{"compound": "Ge", "system": "substitutional Hg, at the measured lattice, charge -1, spin 1/2, about Cs symmetry, nucleus: Ge with 4 Ge at 2.43 to 2.46 Å, 6.26 Å from the atom with the most spin", "method": "r²SCAN on HSE06 geometries", "remark": "probably depends on the cell's size; sensitive to the k-mesh; the isotropic part lacks core polarization", "isotropic component of the germanium-73 hyperfine tensor [MHz]": -3.28, "⁷³Ge anisotropic hf coupling A_aniso (A∥ = A_iso + 2A_aniso) [MHz]": -1.07}
{"compound": "zinc-blende SiGe", "space_group": "F-43m", "system": "Se on Si's site, an ordered alloy, charge +1, spin 1/2, about Td symmetry, nucleus: Ge with 4 Si at 2.40 Å, 3.93 Å from the atom with the most spin, mean of 12 alike", "method": "DD-PBE0 on HSE06 geometries", "remark": "the isotropic part lacks core polarization", "isotropic component of the germanium-73 hyperfine tensor [MHz]": -1.93, "⁷³Ge anisotropic hf coupling A_aniso (A∥ = A_iso + 2A_aniso) [MHz]": -0.10}